r²SCAN with semicore states gives an In atom (bonded to 5 O at 2.01 to 2.48 Å) in a-InGaZnO4 (quenched, defect-free, sample ID 4) (remark: such values missed their lab check, which had only other elements; a learned potential made the glass) a ¹¹⁵In C_Q of 267 MHz.